## tetragonal Co5Ga4Al (#123)
DFT-PBEsol results
bulk modulus: 200 GPa

## orthorhombic CuAsSe2 (#62)
rVV10 results
bulk modulus: 40 GPa

## monoclinic Si3CN4 (#6)
PET-MAD-S 1.6 (machine-learned potential) results
bulk modulus: 140 GPa

## cubic V6CoRh (#200)
DFT-r2SCAN results
bulk modulus: 230 GPa

## Ta4Nb5W (Amm2)
PET-MAD-S 1.6 (machine-learned potential) results
bulk modulus: 126 GPa

## rhombohedral Pt3PdSe8 (#166)
rVV10 results
bulk modulus: 44 GPa

## orthorhombic TiNbCo2Cu (#26)
DFT-r2SCAN results
bulk modulus: 186 GPa

## tetragonal RhPtNiAl3 (#99)
DFT-PBEsol results
bulk modulus: 195 GPa